{"compound": "ordered CuInTe1.5S0.5", "space_group": "No. 5", "system": "neutral tellurium vacancy, 2a site (0, 0.76, 0), Te-rich conditions", "method": "r2SCAN+rVV10", "formation energy without structural relaxation [eV]": 3.37, "change in total magnetic moment [μB]": 0.0}
{"compound": "zincite (ZnO)", "system": "tin atom occupying a zinc lattice site neighboring a silicon atom occupying a zinc lattice site", "method": "r²SCAN", "metastable trap level E_t − E_v (3+/2+) [eV]": 0.36}